Computed values

- Zn4Te3Se in P-43m, #215: LDA electron effective mass 0.09 m_0
- ZrI4 in P-43m, #215, under biaxial strain of -1% in the (001) plane: rev-vdW-DF2 (remark: doubtful) electron effective mass 1.82 m_0
- CdZn4S5 in R3m, #160, applied [0001]–[1-100] shear of +3%: PBEsol electron effective mass 0.16 m_0
- SrSeO4 in F-43m: PBE electron effective mass 0.42 m_0